{"compound": "Ba4P2S", "space_group": "Cc, #9", "system": "(10-1) surface plane", "method": "r²SCAN+rVV10", "remark": "perhaps lowered by a distortion", "surface energy σ [J/m^2]": 0.7}
{"compound": "intermetallic Ba2La3Pt3", "space_group": "P63/mcm, #193", "method": "r²SCAN+rVV10", "formation energy [eV/atom]": -0.8}
{"compound": "scandium hafnium nitride (ScHf2N)", "space_group": "P3m1, #156", "system": "(10-13) surface plane", "method": "r2SCAN", "surface energy σ [J/m^2]": 1.8}
{"compound": "LaCd12Zn3NTe15", "space_group": "R3m, #160", "method": "HSEsol", "crystal density [g/cm^3]": 5.89, "formation energy with respect to competing phases [meV/atom]": 64}
{"compound": "intermetallic Fe2NiPd", "space_group": "Pmma, #51", "method": "r2SCAN", "highest magnetic moment on any atom [μ_B]": 3.04, "spontaneous magnetization [T]": 1.59, "absolute spin polarisation at the Fermi level [%]": 69, "E(lowest non-FM order) − E(FM) [meV per magnetic atom]": 23.8}
{"compound": "tungsten nickel boride (WNiB)", "space_group": "Pnma, #62", "system": "(101) surface plane, non-spin-polarized", "method": "r2SCAN", "work function Φ [eV]": 5.0}
{"compound": "tantalum cobalt antimonide (Ta4Co5Sb5)", "space_group": "I-4, #82", "method": "r2SCAN", "K0 [GPa]": 160}
{"compound": "intermetallic TiAuHg2", "space_group": "P4/nmm, #129", "method": "r2SCAN", "remark": "the magnetic order is undecided", "highest magnetic moment on any atom [μ_B]": 0.42, "spontaneous magnetization [T]": 0.00, "absolute spin polarisation at the Fermi level [%]": 0.00, "E(lowest non-FM order) − E(FM) [meV per magnetic atom]": -3}
{"compound": "ordered BaSc2OsSn0.5Ge0.5", "space_group": "P4/nmm, #129", "method": "r²SCAN, for its lowest face", "surface energy γ [J/m^2]": 0.24, "work function Φ [eV]": 1.65}
{"compound": "BaLaSiO3N", "space_group": "Pnma, #62", "method": "r2SCAN", "crystal density [g/cm^3]": 5.88, "cohesive energy (E_coh) [eV/atom]": 6.30}
{"compound": "Co6AlSi", "space_group": "P4/mmm", "method": "r2SCAN", "elastic shear modulus [GPa]": 105, "E [GPa]": 270}
{"compound": "B6O3N4", "space_group": "P31m", "system": "(10-11) surface", "method": "r2SCAN", "remark": "may be polar", "surface energy σ [J/m^2]": 2.8}
{"compound": "HgCd3O4", "space_group": "Pmn21", "method": "r2SCAN", "K0 [GPa]": 94}
{"compound": "cadmium sulfide (CdS)", "space_group": "R-3, #148", "method": "HSE06", "calculated direct gap Eg^dir [eV]": 2.30, "experiment": "CdS (P63mc): band gap = 2.4 eV (295 K)"}
{"compound": "Ag8Al6RhHfF32", "space_group": "P-1, #2", "method": "HSE06", "calculated direct gap Eg^dir [eV]": 2.94}
{"compound": "cesium tungsten oxide (Cs2WO4)", "space_group": "Pnma, #62", "method": "r²SCAN+rVV10", "magnetic moment per atom [Bohr magnetons per atom]": 0.0}